Computed values

Q: What does PBEsol give for tungsten trioxide (space group #129)?
A: The ΔHf is -2.21 eV/atom.
Measurements on WO3 (monoclinic, P21/c) find a formation enthalpy of -842.7 kJ/mol (298 K).

Q: What does r2SCAN give for V2SiC (space group #123)?
A: The volume is 11.6 Å³ per atom.

Q: What does HSE06@PBE give for Sn3S5Se (space group #8) (remark: doubtful: the k-points may have missed a band edge, or a crossing of bands)?
A: The calculated VBM–CBM gap is 1.74 eV.

Q: What does PBE give for In3PSb2 (space group #119) (biaxial ε∥ = +1%, (001) plane)?
A: The volume is 33.2 Å³ per atom.

Q: What does SevenNet-0 (machine-learned potential) give for ordered GaAs0.6Sb0.4 (space group #160) (biaxial ε∥ = +0.5%, (0001) plane)?
A: The volume is 26.3 Å³ per atom.

Q: What does PBEsol give for a sheet of SnSe (on the lattice of GeSe)?
A: The calculated VBM–CBM gap is 0.91 eV.

Q: What does PBEsol give for Sr2ZrTiO6 (space group #25)?
A: The ΔHf is -3.30 eV/atom.

Task: estimate the PBE result for LaLuY2O6 (space group #156) (biaxial ε∥ = -2.25%, (0001) plane).
Answer: cell length a 3.628 angstrom, unit cell dimension c 12.15 angstrom, D_calc 7.045 g cm⁻³, nearest-neighbor distance averaged over all atoms 2.269 angstrom, smallest first-neighbour distance of yttrium 2.185 angstrom and maximum first-shell Y–neighbour separation r_max 2.571 angstrom

Task: estimate the LDA result for magnesium oxide (space group #136).
Answer: calculated direct band gap 3.401 eV
When MgO (magnesia, Fm-3m) is measured, the band gap is 7.8 eV.

Task: estimate the PBE result for GaAlN2 (space group P3m1) (-1.6% biaxial strain in the (0001) plane).
Answer: cell length a 3.121 angstrom, unit cell dimension c 5.181 angstrom, D_calc 4.739 g cm⁻³, nearest-neighbor distance averaged over all atoms 1.909 angstrom, smallest first-neighbour distance of aluminum 1.899 angstrom and maximum first-shell Al–neighbour separation r_max 1.902 angstrom

Task: estimate the LDA result for MgCdCu2O4 (space group #99).
Answer: density of states within about 0.2 eV of the Fermi energy 0.274 states/eV per atom

Q: What does r2SCAN give for AuScF4 (space group #166)?
A: The D_calc is 6.539 g cm⁻³, the nearest-neighbor distance averaged over all atoms is 2.163 angstrom, the cell length a is 3.722 angstrom, the unit cell dimension c is 20.19 angstrom and the ⟨dNN⟩ (Au site, 8-fold coordination) is 2.628 angstrom.